LDA on r2SCAN geometries predicts that the (111) intrinsic stacking fault in CdTe in #216 (ε∥ = −2% (biaxial, in-plane, tension positive)) has a change in electron potential energy across the fault in the direction of the cation face of -0.007 eV.